{"formula": "HfO₂(1̄11) (monoclinic, fluorinated, 18.3 F/nm²)", "case": "one impact of a neutral 50 eV Ar atom, incident along the normal, aimed at a point 0.1 Å from the middle of the widest gap between the top atoms, on a line that passes 1.73 Å from F 1.0 Å above the top and 1.85 Å from F 0.3 Å above the top, slab at 0 K", "xc": "RPBE on r2SCAN geometries", "remark": "not checked against measurements; a longer run might end differently; one trajectory, not a mean; too near zero to tell its sign", "E(relaxed slab) + E(departed species at rest) − E(initial slab) − E(free projectile) [eV]": -0.02}
{"formula": "cyclo[C(CH2CH3)(SiH)CHCHCHCH] adsorbed on Ni/Si-terminated NiSi(010) (axes b < a < c)", "xc": "optB88-vdW//rev-vdW-DF2", "remark": "the same calculation in rev-vdW-DF2 missed its lab check", "formation energy referenced to gas-phase CH₄, SiH₄ and H₂ [eV]": 4.85}
{"formula": "gaseous RhHF2⁺", "case": "quartet, cation of: difluorohydridorhodium", "xc": "r2SCAN-D4//ωB97X-D3(BJ)", "ΔE_elec (doublet − quartet) [eV]": 0.56}
{"formula": "antipolar o-ZrO₂ (100) film (Pbca, freestanding, 3 cation layers thick)", "case": "Miller indices referred to a 10.1 × 5.3 × 5.1 Å cell, clean surface", "xc": "r2SCAN+rVV10", "remark": "not checked against measurements; it may have no barrier to the lower form; only metastable", "avg. bond length (cation layer no. 1 from the higher-vacuum-level surface) [Å]": 2.021, "avg. bond length (cation layer no. 2 from the higher-vacuum-level surface) [Å]": 2.138, "avg. bond length (cation layer no. 3 from the higher-vacuum-level surface) [Å]": 2.082}
{"formula": "gas-phase reaction AlH(N(CH3)2)2 → AlH2(N(CH3)2) + CH3NCH2", "xc": "CCSD(T)//PBE0-D3(BJ)", "remark": "the same calculation in ωB97M-V missed its lab check", "ΔH_r(T = 298 K) [kJ/mol]": 165.8}
{"formula": "TiO₂ in the rutile structure with Sn occupying 1 of the Ti sites in 8 formula units", "case": "(110) film at +2% biaxial strain, space group Cm, the ideal rutile cell's axes a ≤ b", "xc": "r2SCAN+rVV10", "remark": "this method missed its lab check; the cell is polar, so this may be a frozen ferroelectric's response; r2SCAN+rVV10 missed a lab check of how strain shifts anatase's soft mode; undoped rutile TiO2 comes out much too soft", "wavenumber of the soft transverse optical phonon polarised along a [cm-1]": 36, "soft-mode wavenumber along b [cm-1]": 36, "wavenumber of the soft transverse optical phonon polarised along c [cm-1]": 36, "a-axis soft-mode contribution normalized to the a-axis ionic dielectric constant": 0.61, "soft-mode fraction of the ionic dielectric constant along b": 0.61, "fractional soft-mode contribution to ε_ion along c": 0.52}
{"formula": "dissociation of adsorbed RuOF into adsorbed RuO and F on B-precovered Ru(0001) (23.6 B atoms per nm²)", "case": "in-plane cell area 1.02 nm²", "xc": "harmonic transition-state theory on optB88-vdW//rev-vdW-DF2", "remark": "the same calculation in rev-vdW-DF2 missed its lab check on clean surfaces' barriers; the surface itself rearranges; the layer rearranges into a lower form than its reference; the layer has a lower arrangement that the search missed; the search may have missed a lower arrangement of the layer; only an estimate, as no saddle converged", "lg(k_rev/s⁻¹) at 300 °C, site-normalised, unit coverages": 3.6}
{"formula": "dissociation of adsorbed SiF₃I into adsorbed SiF₂I and adsorbed F on the Si-terminated (021) surface of C49-TiSi₂ (indexed with a < c < b)", "xc": "harmonic transition-state theory on optB88-vdW//rev-vdW-DF2", "remark": "the same calculation in rev-vdW-DF2 missed its lab check on barriers; a pose with a barely broken bond is lower; the path may rise further; only an estimate, as no saddle converged", "lg(k_rev/s⁻¹) at 300 °C, site-normalised, unit coverages": 5.1}
{"formula": "amorphous indium zinc oxide with an atomic In:Zn ratio of 1:3", "case": "In atom (bonded to 5 O; 3.36 Å from the defect) at an O vacancy holding two H (charge 0; as two H on metals; the missing O was bonded to 1 In and 3 Zn; nearest metals Zn at 1.9 Å, Zn at 2.1 Å, Zn at 2.2 Å, In at 2.3 Å and Zn at 3.0 Å)", "xc": "r2SCAN", "remark": "not checked against measurements; a learned potential made the glass; with the core hole its sign may differ", "In 1s binding energy shift in the initial-state approximation, relative to the In mean in the pristine film [eV]": -0.05, "In 1s BE shift (initial state only, same atom, defective minus pristine) [eV]": 0.01}
{"formula": "F-terminated Si(100)-(2×1) (one F per dimer atom)", "case": "surface F atom (bonded to Si; 0.5 Å below the adsorbate-free surface's top heavy atom) beside intact adsorbed MoO2Cl2, θ = 0.85 nm⁻²", "xc": "HSE06 ΔSCF on r2SCAN+rVV10 geometries", "remark": "its lab check passed, but had no case like this; a bond of the surface opens", "BE(F 1s) relative to E_vac of the surface prior to adsorption (single-line experimental calibration) [eV]": 692.14}
{"formula": "CH adsorbed on Rh(111) precovered with 15.9 Si per nm²", "case": "1.01 nm² cell", "xc": "rev-vdW-DF2", "Bader net charge Q_ads [e]": -1.77, "adsorption-induced work function shift Δφ [eV]": -0.26, "highest harmonic wavenumber of the adsorbate [cm-1]": 3041}
{"formula": "a-In–Ga–Zn–O with cation ratio In:Ga:Zn = 3:1:1", "case": "O atom (bonded to 3 In; 2.66 Å from the defect) at an O vacancy (charge 0; the missing O was bonded to 4 In; nearest metals In at 1.9 Å, In at 2.0 Å, In at 2.6 Å, In at 2.6 Å and In at 3.6 Å)", "xc": "LAK on r2SCAN geometries", "remark": "such values missed their lab check; a learned potential made the glass", "nuclear quadrupole coupling constant C_Q of ¹⁷O [MHz]": 4.98}
{"formula": "hexagonal La₂O₃", "sg": "P3̄m1, #164", "case": "Nᵢ center", "xc": "HSE06", "remark": "a lower state may be missing; r2SCAN misplaces the host's 4f levels; the host's gap may be too narrow; this method missed its lab check", "charge-state transition level (0/-1) referenced to the VBM [eV]": 2.52, "charge-state transition level (0/-1) under the CBM [eV]": 2.75}
{"formula": "gas-phase dissociative ionization e⁻ + AsMe2(NHMe) → AsMe2⁺ + NHMe + 2 e⁻", "xc": "r2SCAN-D4//ωB97X-D3(BJ)", "remark": "not checked against measurements", "minimum energy thermochemically required for the reaction at 0 K [eV]": 10.37}
{"formula": "WBr_ads → W_ads + Br_ads on the (110) surface of tungsten", "xc": "r2SCAN+rVV10//rev-vdW-DF2", "remark": "the same calculation in rev-vdW-DF2 missed its lab check", "forward activation barrier from the adsorbed reactant [eV]": 0.29}
{"formula": "amorphous gallium zinc oxide with an atomic Ga:Zn ratio of 1:5", "case": "Ga atom (neighbours O at 1.82, 1.84 and 1.88 Å; H at 1.64 Å; nearest metal Zn at 2.97 Å; 1.64 Å from the defect) at an O vacancy holding one H (charge +1; as H on metal; the missing O was bonded to 1 Ga and 2 Zn; nearest metals Ga at 1.9 Å, Zn at 2.0 Å, Zn at 2.6 Å, Zn at 2.8 Å and Zn at 2.9 Å)", "xc": "r2SCAN ΔSCF", "remark": "not checked against measurements; a learned potential made the glass; includes a lasting rearrangement of the glass; without the cell's charged background, about 0.2 eV higher per unit of positive charge", "Ga 2p core-level binding energy shift relative to the Ga average in the defect-free film [eV]": 0.25}
{"formula": "chlorinated rutile TiO2(110), with 2.6 terminal Cl and 2.6 bridging Cl per nm²", "case": "etch step *TiCl + HCl(g) → *TiCl-Cl + H (on 1 O) (HCl splitting its H-Cl bond), 1.15 nm² cell", "xc": "r2SCAN+rVV10", "remark": "includes the strain of a crowded layer; other bonds change too; sensitive to the slab's thickness; the product isn't quite the equation's", "ZPE(product) − ZPE(separated reactants) [eV]": 0.14}
{"formula": "hexagonal TaN", "sg": "P6̄m2, #187", "case": "Heᵢ center, He(g) → He at the minimum-energy site, neighbors: 3 N, 6 Ta", "xc": "r2SCAN+rVV10 on rescaled r2SCAN geometries", "remark": "not checked against measurements", "solution energy without ZPE correction [eV]": 5.12, "ΔE_sol (with r2SCAN ZPE correction) [eV]": 5.29}
{"formula": "MgZn2-type Cu₂Cd", "xc": "r2SCAN", "remark": "not checked against measurements", "open Fermi surface sheets as a percentage of total Fermi surface area [%]": 46, "fraction of the total Fermi surface area in closed electron pockets [%]": 51, "relative Fermi surface area of closed hole-like pockets [%]": 2}
{"formula": "aqueous cleavage of the Si-Ge bond of Si(OSiH3)2(GeH3)-GeH3 (a cluster model of SiGe under its native oxide) by HF", "case": "plus 3 explicit H2O, etchant conc. 1 M, proceeding associatively", "xc": "ωB97M-V/SMD//B3LYP-D4", "remark": "this method missed its lab check; the change with temperature is unreliable; ωB97M-V's barriers for Ge and SiGe are far above those from measured etch rates", "ΔG‡(80 °C, largest rise from reactants or any earlier minimum) [kJ/mol]": 75.9, "lg(k/s⁻¹) per bond from Eyring theory at 80 °C and c(etchant) = 1 mol/L": 1.6}
{"formula": "Ni(CO)₄(a) → Ni(CO)₃(a) + CO(a) at the Si-terminated NiSi₂(111) surface", "xc": "r2SCAN+rVV10//rev-vdW-DF2", "remark": "the same calculation in rev-vdW-DF2 missed its lab check", "forward activation barrier from the adsorbed reactant [eV]": 0.42, "transition-state energy referenced to the vapour-phase reactant [eV]": -0.01}
{"formula": "Si/Ti-terminated (0001) face of Ti₅Si₃ with one carbon atom substituted at a top-layer silicon site", "xc": "r2SCAN+rVV10 on rescaled rev-vdW-DF2 geometries", "remark": "the same calculation in rev-vdW-DF2 missed its lab check on pure metals; the slab may have a lower magnetic state", "substitution energy of C for Si (C referenced to gas-phase CH₄ minus 2 H₂, Si to solid Si) [eV]": 1.85, "seg. energy (ref. like site at depth 5.1 Å, negative favors this site) [eV]": -1.34}
{"formula": "aqueous conversion of [Cd(SO4)(H2O)5] (octahedral, singlet, ligand bound by 1 sulfuryl O) to [Cd(SO4)(H2O)4] (trigonal bipyramidal, singlet, ligand bound by 1 sulfuryl O)", "case": "balanced by liquid water; ligand, in any protonation state: sulfate", "xc": "r2SCAN-D4/SMD//B3LYP-D4 with no outer waters", "remark": "not checked against measurements", "standard Gibbs free energy change at 25 °C [kJ/mol]": 17.4}
{"formula": "polar orthorhombic ZrO₂ (space group 29) with cation-site La at 6.25% and compensating O vacancies on 1.56% of the O sublattice", "case": "(001)-oriented film at +1% biaxial strain, single Zr₃₀La₂O₆₃ special quasirandom structure", "xc": "HSE06 on r2SCAN+rVV10 geometries", "remark": "not checked against measurements", "calculated energy band gap (counting any defect levels) [eV]": 4.9}